DFT results

Task: estimate the HSE06 result for the point defect N_i in 4H-SiC (space group P6_3mc) (4H stacking, Q = +2 e, electron spin 1/2, symmetry ≈ Cs).
Answer: net spin on all the C atoms 0.37 electrons, net spin on all the N atoms 0.47 electrons and net spin on all the Si atoms 0.16 electrons